Computed values

At the r²SCAN level, Ac2O2S [P-3m1, #164] shows a V/N of 22.1 Å3/atom.